At the rVV10 level, neutral antisite Se on the Sn sublattice (SeSn) in SnYSe2O (P4/nmm) (30-atom host supercell) (remark: doubtful) shows a density of states within about 0.4 eV of the Fermi energy of 0.231 states/eV per atom. According to PET-MAD-S 1.6 (machine-learned potential), Ta6Ru7 (R-3m) has a minimum optical phonon frequency ω_min at the Γ point (imaginary modes negative) of -71.44 cm-1. At the HSE06 level, Zn2CaRb2Se2S2 (Cm) shows a Hill shear modulus of 16.35 GPa, an isotropic Young's modulus in the Voigt–Reuss–Hill (VRH) scheme of 40.92 GPa, an enthalpy of mixing ΔH_mix from the C2/m end members Rb2CaZn2Se4 and Rb2CaZn2S4 of 4.836 meV atom⁻¹, a Poisson's ratio (Voigt–Reuss–Hill average) of 0.252, an aggregate compressional wave velocity VP of 3.584 km s⁻¹ and a shear sound speed (polycrystalline) of 2.064 km s⁻¹. According to PET-OMat-S (machine-learned potential), ordered In0.6Ga0.4As0.8Sb0.2 (R3m) has a C44 of 16.60 GPa, a Poisson's ratio (Voigt–Reuss–Hill average) of 0.303, an empirical-model Hv of 3.253 GPa, an aggregate compressional wave velocity VP of 3.806 km s⁻¹, a shear sound speed (polycrystalline) of 2.025 km s⁻¹ and a Debye temperature (elastic) of 220.2 K.